{"formula": "H interstitial near the amorphous La2O3/amorphous HfO2 interface", "case": "site in a-La2O3 at 6.3 Å from interface no. 2, bound to 1 O in the +1 state and to 4 La in the -1 state", "xc": "HSE06", "remark": "one site in one model; a metastable level; the H stays a proton, with its electrons on the stack's own atoms; this method missed its lab check; includes rebonding", "vertical CTL (0 → +1) referenced to the VBM of a-La2O3 [eV]": 2.88, "reorganization energy in the final charge state, q = 0 → +1 [eV]": 1.16, "mass-weighted structural difference between the equilibrium geometries in charge states +1 and 0 [amu^½ Å]": 3.7}